{"formula": "tetragonal Cu1 Ir2 Pt1", "sg": "P4/mmm", "xc": "r2SCAN", "cell volume per atom [Å3/atom]": 13.9}
{"formula": "orthorhombic Ge4 Hf1 Mo2 Zr3", "sg": "Amm2", "xc": "r2SCAN+rVV10", "remark": "doubtful: it includes the strain energy of another functional's geometry", "formation energy per atom [eV/atom]": -0.74}
{"formula": "orthorhombic Hg2 S2 Se1 Zn1", "sg": "Cmc21", "xc": "SOGGA11", "hole effective mass (harmonic mean over directions) [m0]": 0.357}
{"formula": "LiO2Br", "sg": "Cmcm", "case": "on the lattice of LiO2Cl", "xc": "DD-RSH-CAM", "calculated band gap [eV]": 4.66}
{"formula": "trigonal Al3 Co2", "sg": "P-3m1", "xc": "r2SCAN", "cell volume per atom [Å3/atom]": 13.3}
{"formula": "orthorhombic Al5 Ni6 Sn1", "sg": "Cmmm", "xc": "r2SCAN+rVV10", "calculated band gap [eV]": 0.00}
{"formula": "monoclinic Mn8 Se5 Te3", "sg": "Cm", "xc": "rVV10", "remark": "not the ground state", "near-Fermi-level density of states (DOS, window half-width ≈ 0.4 eV) [states/eV per atom]": 0.867, "spin polarisation in the vicinity of the Fermi level [%]": 6.38, "arithmetic mean of the Voigt and Reuss shear moduli [GPa]": 11.98, "Hill Young's modulus E_H [GPa]": 31.54, "maximum spin magnetic moment on a single atom [μ_B]": 2.926, "VRH Poisson's ratio": 0.316}
{"formula": "rhombohedral Au1 In1 O2", "sg": "R-3m", "case": "in the AgInO2 lattice", "xc": "PBEsol", "mean NN distance [Å]": 2.086, "mean bond length between the Au site and its 2 nearest neighbours [Å]": 2.053}
{"formula": "tetragonal Bi1 Li1 Mn1", "sg": "P4/nmm", "case": "in the LiMnSb lattice", "xc": "PBEsol", "magnetic moment [μ_B/atom]": 1.30}
{"formula": "rhombohedral Al1 O8 Sc3 Zn2", "sg": "R-3m", "xc": "PBEsol", "calculated minimum direct band gap [eV]": 3.202}
{"formula": "tetragonal Co4 Ga3 In1 La2", "sg": "P-4m2", "case": "+0.5% uniaxial strain parallel to [001]", "xc": "MACE-MPA-0 (machine-learned potential)", "energy difference ΔE with respect to the unstrained lattice [meV/atom]": 0.089, "σ (uniaxial, tension positive) [GPa]": 0.291}
{"formula": "Cu2In2O2SSe", "sg": "P4mm", "xc": "HSE06+D3(BJ)", "calculated band gap [eV]": 0.00}
{"formula": "GdPt3Ge", "sg": "P4mm", "case": "on the lattice of ScPt3Ge", "xc": "HSE06", "polycrystalline shear wave velocity [km/s]": 2.138, "Debye temperature derived from elastic moduli [K]": 271.3}
{"formula": "monoclinic lithium aluminate", "sg": "Cm", "xc": "MS1", "remark": "doubtful: it includes the strain energy of another functional's geometry", "energy relative to the I-42d ordering [meV/atom]": 102.7}
{"formula": "trigonal Pb5 S1 Te5 Zn1", "sg": "P3m1", "xc": "LDA", "calculated minimum direct band gap [eV]": 0.812}
{"formula": "ZnHfO3", "sg": "R-3", "xc": "r2SCAN", "remark": "doubtful", "hole effective mass (harmonic mean over directions) [m0]": 1.556}
{"formula": "Na4Y2ScInS8", "sg": "C2/m", "case": "+3% biaxial strain in the (100) plane", "xc": "HSE06", "threshold energy for strong absorption (10 per micrometer) [eV]": 3.482, "reflectance at 589 nm [%]": 17.59, "optical constant n at 589 nm": 2.445, "extinction coefficient at 589 nm": 0.004, "optical constant n at 193 nm": 2.599, "extinction coefficient at 193 nm": 1.388}
{"formula": "hexagonal Ga1 In1 Se1 Te1", "sg": "P-6m2", "xc": "r2SCAN+D3(BJ)", "m_e* [m0]": 0.09}
{"formula": "YFe2Al2", "sg": "I4/mmm", "case": "spins ferromagnetic", "xc": "HSE06", "remark": "doubtful: the cell isn't fully relaxed", "cell volume per atom [Å3/atom]": 18.2}
{"formula": "monoclinic Co1 Fe2 Pt3", "sg": "P2/m", "xc": "r2SCAN", "magnetic moment [μ_B/atom]": 1.62}
{"formula": "monoclinic Cd1 Cu2 S1 Se3 Si1", "sg": "Cm", "xc": "PET-OMat-S (machine-learned potential)", "formation energy per atom [eV/atom]": -0.41}
{"formula": "CdHfF6", "sg": "R-3", "xc": "LDA", "remark": "doubtful: it includes the strain energy of another functional's geometry", "formation energy per atom [eV/atom]": -3.38}
{"formula": "TaCo4Al5", "sg": "P4/mmm", "case": "-0.5% biaxial strain in the (001) plane", "xc": "vdW-DF2", "near-Fermi-level density of states (DOS, window half-width ≈ 0.2 eV) [states/eV per atom]": 0.541, "energy difference ΔE with respect to the unstrained lattice [meV/atom]": 0.546, "⟨σ_∥⟩ (tension positive) [GPa]": -1.327}
{"formula": "Ni3AuIn5Sn3", "sg": "Cm", "xc": "HSE06", "calculated band gap [eV]": 0.00}